Computed values

| Crystal | Space group | Case | Functional | Remark | Result |
|---|---|---|---|---|---|
| B6 N5 P1 | R3 | -2.4% (0001) biaxial strain | revPBE | - | directionally averaged hole effective mass (harmonic mean) 0.757 m0 |
| zinc thiogallate (ZnGa₂S₄) | I4̄2m | - | PBE+D3(BJ) | - | computed electronic band gap 2.03 eV |
| CrNbN2 | Fd-3m | - | PET-OMat-S (machine-learned potential) | - | average volume per atom 9.9 Å3/atom |
| Mo2SSeTe2 | P3m1 | -1% biaxial strain in the (0001) plane | r2SCAN+rVV10 | - | strain-induced change in total energy 3.007 meV/atom; average in-plane normal stress (+ tensile, − compressive) -2.068 GPa |
| Al1 Cu1 Mn1 Zn1 | P4mm | - | DFT-PBE | - | electronic density of states near the Fermi level (within about 0.2 eV) 0.431 states/eV per atom; Fermi-surface average of vF 4.637 10⁵ m/s; spin polarisation of the electronic states near the Fermi level -19.14 %; maximum spin magnetic moment on a single atom 2.560 μ_B |
| Cd1 Co1 Cr4 O8 | F4̄3m | at the lattice parameters of CoZnCr₄O₈ | DFT-PBEsol | - | total magnetic moment per atom 1.07 μB per atom |
| GeSi2O6 | C222 | +3.6% biaxial strain in the (100) plane | MACE-MPA-0 (machine-learned potential) | - | strain-induced change in total energy 20.85 meV/atom; average in-plane normal stress (+ tensile, − compressive) 6.144 GPa |
| rock-salt ScAs | Fm-3m | -1% biaxial strain in the (001) plane | DFT-PBE | without LO-TO splitting | highest-frequency Γ mode without LO–TO splitting 248 cm^-1 |